Computed values

[the study of a defect (r²SCAN, against HSE06's band edges)] O6PdSrTe (P312), Pd-on-Te antisite: defect formation energy at mid-gap under the most favorable growth conditions = 3.41 eV
[the study of a defect (r²SCAN, against HSE06's band edges)] Bi3LuO6 (R-3), Cl interstitial: defect formation energy at mid-gap under the most favorable growth conditions = 1.76 eV, ΔEf of the interstitial (EF at mid-gap, μ of the pure element) = -0.40 eV
[the study of a defect (r²SCAN, against HSE06's band edges)] Zr3SnO8 (P-43m), interstitial Co: defect formation energy at mid-gap under the most favorable growth conditions = 2.39 eV, ΔEf of the interstitial (EF at mid-gap, μ of the pure element) = 2.39 eV
[the study of a defect (r²SCAN, against HSE06's band edges)] ordered AgGaSe0.5S1.5 (C2), Sb-on-S substitution: defect formation energy at mid-gap under the most favorable growth conditions = 1.19 eV, mid-gap defect formation energy minimised over sites and allowed chemical potentials = 1.19 eV